DFT results

quartz (SiO<sub>2</sub>) (#154), K<sub>i</sub>, charge +1; r²SCAN; 2-atom average of the O net atomic charge (Bader) at 2.4 Å from the defect center: -1.62 e; 2-atom average of the O net atomic charge (Bader) at 2.6 Å from the defect center: -1.62 e; 2-atom average of the O net atomic charge (Bader) at 2.7 Å from the defect center: -1.62 e; 2-atom average of the Si net atomic charge (Bader) at 3.0 Å from the defect center: 3.23 e; 2-atom average of the O net atomic charge (Bader) at 3.1 Å from the defect center: -1.62 e; 2-atom average of the Si net atomic charge (Bader) at 3.1 Å from the defect center: 3.23 e